Calculations on the band of the Si-O stretch of OH bonded to Si (mixed with the bend of OH bonded to Si; motion of the slab's own bonds; 9 modes per cell) at the reacting site before the step O-H* + Si(nPr)(OMe)3 → O-Si(nPr)(OMe)2* + MeOH on α-cristobalite SiO₂(101) slab bearing 4.9 single silanols (≡Si-OH) per square nanometer of surface (A_cell = 1.6 nm²) with r2SCAN+rVV10 yield a mean length of the bonds involved in the stretch of 1.630 angstrom, a Cartesian IFC between the bonded atoms in the bond direction of 26.3 eV/Å² and a contribution of the assigned motion to the band of 54 %.